Compound, Symmetry, System, Functional, Remark, ²⁹Si isotropic hyperfine coupling constant [MHz], Axial spin-dipolar term b of the ²⁹Si A-tensor (A∥ = a_iso + 2b) [MHz]
α-quartz SiO2, P3221, "Mg on Si's site next to N on O's site, charge 0, spin 1/2, about C1 symmetry, nucleus: Si with 4 O at 1.60 to 1.71 Å, 2.87 Å from the atom with the most spin", r²SCAN on HSE06 geometries, the isotropic part lacks core polarization, -3.01, -2.11
diamond cubic Si, Fd-3m, "B on Si's site next to interstitial Mn, charge +1, spin 5/2, about C3v symmetry, nucleus: Si with 4 Si at 2.35 to 2.36 Å, 4.84 Å from the atom with the most spin, mean of 3 alike", r²SCAN on HSE06 geometries, the isotropic part lacks core polarization, -3.97, -0.87
4H-silicon carbide, -, "Fe interstitial, 4H polytype, charge 0, spin 1, about C3v symmetry, nucleus: Si with 4 C at 1.85 to 2.05 Å and 1 Fe at 2.21 Å, 2.21 Å from the atom with the most spin, mean of 3 alike", DD-PBE0 on HSE06 geometries, the isotropic part lacks core polarization, 12.4, -1.85
β-silicon nitride, -, "substitutional Mg on the Si site, charge -1, spin 1/2, about Cs symmetry, nucleus: Si with 4 N at 1.72 to 1.74 Å, 1.74 Å from the atom with the most spin, mean of 2 alike", PBEsol on HSE06 geometries, the isotropic part lacks core polarization, 19.8, 0.41
zinc-blende SiGe, F-43m, "P on Ge's site next to a vacancy of Si, an ordered alloy, charge -2, spin 1/2, about Cs symmetry, nucleus: Si with 4 Ge at 2.40 to 2.44 Å, 4.44 Å from the atom with the most spin, mean of 2 alike", DD-PBE0 on HSE06 geometries, "rough, as it's sensitive to the k-mesh; the isotropic part lacks core polarization", -9.27, -1.79
sinoite (disilicon dinitride oxide), -, "substitutional Fe on the Si site, charge -2, spin 2, about C1 symmetry, nucleus: Si with 1 O at 1.65 Å and 3 N at 1.65 to 1.75 Å, 3.06 Å from the atom with the most spin", PBEsol on HSE06 geometries, the isotropic part lacks core polarization, -3.29, -0.52